C<sub>32</sub>H<sub>32</sub>N<sub>2</sub> in P-1, #2 by HSE06 -> theoretical smallest direct band-gap energy E<sub>g</sub>,dir 3.32 eV, theoretical fundamental gap including spin–orbit effects 3.27 eV